- hexagonal Sr3GaN3 (#176): r²SCAN+rVV10 pressure dependence of the mean index of refraction d⟨n⟩/dP -0.25 10⁻³ per GPa, max. stress optical coefficient (SOC) 14.53 per TPa, maximum M_2 (longitudinal acoustic mode) 5.15 10⁻¹⁵ s³/kg, maximum Brillouin figure of merit n⁷p²/(ρv) 368 10⁻⁹ m² s/kg
- monoclinic Be2GeSiN4 (#7): r²SCAN+rVV10 pressure dependence of the mean index of refraction d⟨n⟩/dP -1.10 10⁻³ per GPa, max. stress optical coefficient (SOC) 2.40 per TPa, maximum M_2 (longitudinal acoustic mode) 0.56 10⁻¹⁵ s³/kg, maximum Brillouin figure of merit n⁷p²/(ρv) 2.8 10⁻⁹ m² s/kg
- cubic Mg4Se3S (#215): r²SCAN+rVV10 pressure dependence of the mean index of refraction d⟨n⟩/dP 1.28 10⁻³ per GPa, max. stress optical coefficient (SOC) 8.64 per TPa, maximum M_2 (longitudinal acoustic mode) 0.24 10⁻¹⁵ s³/kg, maximum Brillouin figure of merit n⁷p²/(ρv) 13.5 10⁻⁹ m² s/kg
- tetragonal NaZn2InTe4 (#82): r²SCAN+rVV10 pressure dependence of the mean index of refraction d⟨n⟩/dP -7.12 10⁻³ per GPa, max. stress optical coefficient (SOC) 42.4 per TPa, maximum M_2 (longitudinal acoustic mode) 23.13 10⁻¹⁵ s³/kg, maximum Brillouin figure of merit n⁷p²/(ρv) 85.5 10⁻⁹ m² s/kg
- Mg2CdSe3 (Cmc21): r²SCAN+rVV10 pressure dependence of the mean index of refraction d⟨n⟩/dP 0.28 10⁻³ per GPa, max. stress optical coefficient (SOC) 15.32 per TPa, maximum M_2 (longitudinal acoustic mode) 0.68 10⁻¹⁵ s³/kg, maximum Brillouin figure of merit n⁷p²/(ρv) 20.1 10⁻⁹ m² s/kg
- orthorhombic InGa2P3 (#44): r²SCAN+rVV10 pressure dependence of the mean index of refraction d⟨n⟩/dP -11.89 10⁻³ per GPa, max. stress optical coefficient (SOC) 21.45 per TPa, maximum M_2 (longitudinal acoustic mode) 24.67 10⁻¹⁵ s³/kg, maximum Brillouin figure of merit n⁷p²/(ρv) 155 10⁻⁹ m² s/kg
- orthorhombic Zn2TaN3 (#36): r²SCAN+rVV10 pressure dependence of the mean index of refraction d⟨n⟩/dP 1.24 10⁻³ per GPa, max. stress optical coefficient (SOC) 9.50 per TPa, maximum M_2 (longitudinal acoustic mode) 1.61 10⁻¹⁵ s³/kg, maximum Brillouin figure of merit n⁷p²/(ρv) 129.6 10⁻⁹ m² s/kg
- InGeTe3 (R-3): r²SCAN+rVV10 pressure dependence of the mean index of refraction d⟨n⟩/dP 146.14 10⁻³ per GPa, max. stress optical coefficient (SOC) 208.49 per TPa, maximum M_2 (longitudinal acoustic mode) 4488 10⁻¹⁵ s³/kg, maximum Brillouin figure of merit n⁷p²/(ρv) 12099.7 10⁻⁹ m² s/kg